First-principles data

We ran detailed balance with unit sticking on r²SCAN+rVV10//rev-vdW-DF2 on Ni(111) with adsorbed CH$_2$CHCHO (remark: the same calculation in rev-vdW-DF2 missed its lab check on binding energies) and found that its log10 of the thermal desorption rate constant k$_{des}$ in s⁻¹ at 200 °C is -5.2, its log10 of the thermal desorption rate constant k$_{des}$ in s⁻¹ at 300 °C is -1.1 and its log10 of the thermal desorption rate constant k$_{des}$ in s⁻¹ at 400 °C is 1.7.
We ran transition-state theory on optB88-vdW//r²SCAN+rVV10 on the reaction GaCl3 → GaCl2* + Cl* at a full inhibitor layer of butanethiol (bound by BuSH → C4H9S* + ½ H2; 5.9 per nm²), less one molecule per cell, on bare Mo(110) (1.54 nm² cell, gas at 10 Pa) (remark: not checked against measurements; from a constrained structure, not a true saddle; other bonds change too; the inhibitors move aside, over an unknown barrier; the top may be a constrained point on the way into the layer; with estimated vibrations) and found that its log10 of the net turnover frequency in s⁻¹ at 150 °C, neglecting competing reactions is 4.3, its log10 of the net turnover frequency in s⁻¹ at 250 °C, neglecting competing reactions is 4.2 and its log10 of the net turnover frequency in s⁻¹ at 350 °C, neglecting competing reactions is 4.2.